Simulation summary

According to GGA-PBEsol, Fe6GaSn (P-6m2) has a near-Fermi-level density of states (DOS, window half-width ≈ 0.2 eV) of 0.544 states/eV per atom, a spin polarization near EF of -26.24 % and a maximum atom-resolved spin moment of 2.165 Bohr magnetons.